Calculations on an O vacancy near the interface of monoclinic HfO2(001) on amorphous SiO2 (3.5 Å into the monoclinic HfO2 from interface 2, at a site bonded to 3 Hf) with HISS (remark: one site in one model; the same calculation in HSE06 missed its lab check) yield a defect level (0/-1) measured from the valence band edge of monoclinic HfO<sub>2</sub> of 6.15 eV and a defect level (-1/-2) measured from the valence band edge of monoclinic HfO<sub>2</sub> of 6.23 eV.